zinc-blende SiGe, interstitial vanadium, an ordered alloy, charge +2, spin 3/2, about Td symmetry, nucleus: Ge with 4 Si at 2.40 to 2.46 Å and 1 V at 2.82 Å, 2.82 Å from the atom with the most spin, mean of 6 alike | DD-PBE0 on HSE06 geometries (remark: the isotropic part lacks core polarization) | ⁷³Ge isotropic HF parameter a: -0.05 MHz | anisotropic ⁷³Ge hyperfine coupling constant b (A∥ = a + 2b): -1.38 MHz
ZrHfO₄ (Pc), Y-Ti pair (Y_Zr–Ti_Hf), polar orthorhombic phase, Hf and Zr in alternate (001) planes, charge 0, spin 1/2, about C1 symmetry, nucleus: Zr with 7 O at 1.98 to 2.29 Å, 3.15 Å from the atom with the most spin | PBEsol on HSE06 geometries (remark: hardly checked against measurements for such a metal; a lower, rearranged state exists; the isotropic part is numerically unsure by about 3 MHz; the isotropic part lacks core polarization) | ⁹¹Zr isotropic hyperfine coupling constant: 2.83 MHz